DFT results

rev-vdW-DF2 run on LaGeSb (space group #63) finished: mass per unit volume = 6.85 g/cm3, energy above the convex hull of competing phases = 12 meV per atom, electronic DOS g(E_F) = 0.34 per eV per atom
DFT-r2SCAN run on Pb2(BO3)Br (space group #150) finished: mass per unit volume = 6.27 g/cm3, energy above the convex hull of competing phases = -23 meV per atom, cohesive energy = 4.88 eV per atom